Formula  Method  Shortest C-Mo distance (adsorbate C, surface Mo) [Å]  max. C-C bond length (adsorbate) [Å]  Longest C–H bond in the adsorbed species [Å]
cyclo[CCCHCHCH]* on Mo(111)  rev-vdW-DF2  2.22  1.54  1.10